DFT results

| crystal | system | theory | remark | q_Bader(Hf) [e] | total Bader charge of the ligands [e] | distance the Hf atom is displaced outwards [Å] | shortest bond distance from the Hf atom to the surface [Å] | number of bonds still linking the Hf atom to the surface |
|---|---|---|---|---|---|---|---|---|
| surface-fluorinated monoclinic HfO2(-111) (F coverage: 18.3 atoms/nm²) | top Hf atom (originally bonded to 6 F; already out on the surface, 6.3 Å from its lattice site) carrying 1 Me2amd (the surface has 1 F fewer; Me2amd = N,N'-dimethylacetamidinate), rebuilt surface, 1.31 nm² simulation cell | r2SCAN+rVV10 | the surface has many rebuilt forms, and lower ones may exist; the surface is metastable, as it has a lower form | 2.75 | -0.42 | -0.64 | 2.14 | 4 |
| a-HfOF2 | top Hf atom (originally bonded to 6 F) carrying 3 acac (the surface has 3 F fewer), surface area of 1.39 nm² per cell | r2SCAN+rVV10 | a state may be metastable; crowded by its periodic images; one site of one small amorphous model | 2.85 | -1.91 | 0.18 | 2.06 | 3 |